Task: estimate the PET-OMat-S (machine-learned potential) result for ZrHf4CN4 (R3m) (+1.2% uniaxial strain along [1-100]).
Answer: strain energy 1.778 meV per atom and σ (uniaxial, tension positive) 3.986 GPa